Computed values

- elementary step CH2CH(O)CCH* + O* → CHCCH(CH)O* + OH* on Ir(100): rev-vdW-DF2 C-H distance in the transition state (breaking bond) 1.35 Å, H-O distance in the transition state (forming bond) 1.36 Å, magnitude of the transition state's imaginary frequency (rigid slab) 1514 cm-1, net Bader charge on the adsorbate in the transition state -1.56 e, zero-point correction to the forward barrier -0.20 eV
- the reaction Mo(CH2CHCH2)Cp(CO)2* → Mo(CH2CHCH)Cp(CO)2* + H* on Mo(110) precovered with 9.1 CO per nm², 1.75 nm² cell: rev-vdW-DF2 C-H distance in the transition state (breaking bond) 1.50 Å, magnitude of the transition state's imaginary frequency (rigid slab) 1117 cm-1, net Bader charge on the adsorbate in the transition state -2.12 e, zero-point correction to the forward barrier -0.15 eV
- the reaction CH3CH(CH3)OH* → CH3CH(CH2)OH* + H* on Ru(0001) precovered with 9.8 CO per nm², 1.02 nm² cell: rev-vdW-DF2 C-H distance in the transition state (breaking bond) 1.57 Å, magnitude of the transition state's imaginary frequency (rigid slab) 738 cm-1, net Bader charge on the adsorbate in the transition state 0.08 e, zero-point correction to the forward barrier -0.15 eV
- decomposition of surface-bound CH3O to surface-bound HCHO and hydrogen adatom on Rh(100): rev-vdW-DF2 C-H distance in the transition state (breaking bond) 1.60 Å, magnitude of the transition state's imaginary frequency (rigid slab) 716 cm-1, net Bader charge on the adsorbate in the transition state -0.41 e, zero-point correction to the forward barrier -0.16 eV
- decomposition of surface-bound CH3NCH to surface-bound CH2NCH and hydrogen adatom on Pt(111): rev-vdW-DF2 C-H distance in the transition state (breaking bond) 1.62 Å, magnitude of the transition state's imaginary frequency (rigid slab) 788 cm-1, net Bader charge on the adsorbate in the transition state -0.05 e, zero-point correction to the forward barrier -0.18 eV